Computed values

crystal	system	theory	remark	isotropic hyperfine coupling constant a_iso for ¹¹⁵In [MHz]	b(¹¹⁵In) (A∥ = a + 2b) [MHz]
c-indium sesquioxide	pair made of C on the O site and the O vacancy (CO–VO), charge +1, spin 1/2, about C1 symmetry, nucleus: In with 5 O at 2.18 to 2.26 Å and 1 C at 2.21 Å, 2.21 Å from the atom with the most spin	HSE	this charge is never the stable one; the isotropic part lacks core polarization	-75.8	7.81